First-principles data

compound & system & method & remark & result \\
\hline
hydroxylated (101) face of α-cristobalite SiO$_{2}$ with 4.9 OH nm⁻² present as single silanols & band of the O-Si stretch of SiH3 bonded to O (mixed with the Si-O stretch of O bonded to Hf and Si; symmetric Hf-O stretch of O bonded to Hf and Si; one mode per cell) at the reacting site after the step Hf-O-H* + SiH3(NiPr2) → Hf-O-SiH3* + HNiPr2 (earlier: HfCl4 binds at O-H and loses Cl as HCl, then H2O replaces the grafted group's Cl with OH, releasing HCl (three times)), cell area 1.6 nm² & r²SCAN+rVV10 & not checked against measurements; the product may have lower forms & integrated IR absorption intensity per cell, polarised along the surface normal 4.7 km/mol \\
gaseous SnCl(NMe2)2 & name: chlorobis(dimethylamido)tin & binary-encounter-Bethe (BEB) theory on Hartree-Fock orbitals with an ωB97M-V threshold & not checked against measurements; its ionization threshold is unsure & total electron-impact ionization cross section at 8 eV 0.0727 Å²; total electron-impact ionization cross section at 10 eV 0.479 Å²; total electron-impact ionization cross section at 12 eV 1.22 Å²; total electron-impact ionization cross section at 15 eV 3.33 Å²; total electron-impact ionization cross section at 20 eV 8.12 Å²; total electron-impact ionization cross section at 30 eV 15.2 Å² \\